Computed values

## NaHf4N5 (space group Immm)
r2SCAN results
mean atomic volume: 11.7 A^3/atom

## V6CrGa (space group I4/mmm)
r2SCAN results
mean atomic volume: 13.0 A^3/atom

## Li24RuNb7O28 (space group P1)
r2SCAN results
mean atomic volume: 9.7 A^3/atom

## Y2Zn5Si (space group Cmcm)
r2SCAN+rVV10 results
mean atomic volume: 17.9 A^3/atom

## Y3O4Br (space group Cmcm)
HSE06 results
mean atomic volume: 17.2 A^3/atom

## Nb3GaC2 (space group P63/mmc)
r2SCAN results
mean atomic volume: 13.3 A^3/atom

## Rb2NaAu2 (space group Immm)
r2SCAN results
mean atomic volume: 36.2 A^3/atom

## Er2Rh3Ge (space group R-3m)
r2SCAN results
mean atomic volume: 17.2 A^3/atom

## Mg4TeSe3 (space group Pmn21)
r2SCAN results
mean atomic volume: 28.0 A^3/atom

## Ta3Co3C (space group Fd-3m)
r2SCAN results
mean atomic volume: 12.9 A^3/atom

## Ce11Ni4In9 (space group Cmmm)
r2SCAN results
mean atomic volume: 25.8 A^3/atom

## TaNi6Ga (space group P4/mmm)
r2SCAN results
mean atomic volume: 11.5 A^3/atom

## AcNbO4 (space group I41/a)
r2SCAN results
mean atomic volume: 15.3 A^3/atom

## Ba2Au3Zn (space group Pmm2)
r2SCAN results
mean atomic volume: 28.2 A^3/atom

## CrMnB2 (space group Amm2)
r2SCAN results
mean atomic volume: 8.4 A^3/atom

## Ca3In2Ge3O12 (space group Ia-3d)
HSE06 results
mean atomic volume: 12.6 A^3/atom